| crystal | symmetry | case | method | remark | surface energy γ [J/m²] |
|---|---|---|---|---|---|
| ordered Cs2Te1.5S1.5 (-111) | P1 | - | r²SCAN+rVV10 | - | 0.3 |
| Sn4Mn4La3Sr (10-1) | Pm | - | r2SCAN meta-GGA | - | 0.8 |
| Cd3Mg5Ag2I18 (10-12) | P321 | - | r²SCAN+rVV10 | perhaps lowered by a distortion | 0.2 |
| Ga2In6Sr3BaGe15 (02-21) | R3 | - | r2SCAN meta-GGA | may be polar | 0.7 |
| GeClF (100) | Pnma | - | r²SCAN+D4 | - | 0.2 |
| GaNbTi2H (100) | P4/mmm | - | GGA-PBEsol | - | 2.1 |
| Ni9Pt | I4/mmm | (114) surface | r2SCAN meta-GGA | - | 1.8 |
| Nb6IrSi | Pmna | (120) surface | r2SCAN meta-GGA | - | 2.5 |
| PbAs2Te4 (001) | C2/m | - | r²SCAN+rVV10 | perhaps lowered by a distortion | 0.3 |
| SnHfSrS4 (101) | Pnma | - | r²SCAN+rVV10 | perhaps lowered by a distortion | 0.6 |
| In2Cs2Sb2I (103) | I4/mmm | - | r²SCAN+rVV10 | - | 0.3 |
| BeNiP (110) | F-43m | no spin | r2SCAN meta-GGA | perhaps lowered by a distortion | 1.4 |
| Sn3SbTe2 | Immm | (103) surface | r²SCAN+rVV10 | - | 0.4 |
| cubic scandium dodecaboride (331) | - | - | r2SCAN meta-GGA | - | 2.7 |
| TaMo3 | Immm | (010) surface | r2SCAN meta-GGA | - | 3.0 |
| Ca5SrO6 (131) | C2/m | - | r2SCAN meta-GGA | - | 0.7 |
| TlKS (102) | Pnma | - | GGA-PBEsol | - | 0.2 |
| Nb3ZrO6 (10-10) | P6322 | - | r2SCAN meta-GGA | - | 1.5 |
| W5B2C4 (11-20) | P63/mmc | - | r2SCAN meta-GGA | - | 4.0 |
| γ-gallium monoselenide (11-20) | - | - | r²SCAN+rVV10 | - | 0.8 |
| RhNbGe (311) | F-43m | - | r²SCAN+rVV10 | may be polar | 2.8 |
| ZrYbSb (001) | P4/nmm | - | r2SCAN meta-GGA | - | 0.6 |
| La2SrO4 (311) | Fd-3m | - | r2SCAN meta-GGA | perhaps lowered by a distortion | 0.9 |
| Ti2GaNi4Li5O12 (001) | C2 | - | r2SCAN meta-GGA | - | 1.9 |
| Fe2CoAs2P4 | P21/c | (100) surface, no spin | r2SCAN meta-GGA | - | 1.1 |
| FeMn2B4 (141) | Immm | - | r2SCAN meta-GGA | - | 2.3 |
| Ru2MnGe | Fm-3m | (110) surface | r2SCAN meta-GGA | - | 2.1 |
| Na2PdSe2 | Cmc21 | (001) surface | r²SCAN+rVV10 | - | 0.3 |
| CuBe2AlTe4 | I-4 | (100) surface | r2SCAN meta-GGA | - | 0.9 |
| Mo2W6V3 (100) | C2/m | - | r2SCAN meta-GGA | - | 3.3 |
| nickel(II) stannate (11-20) | R3c | - | r²SCAN+U | - | 1.8 |
| omeiite (OsAs2) | Pnnm | (001) surface | r2SCAN meta-GGA | - | 1.7 |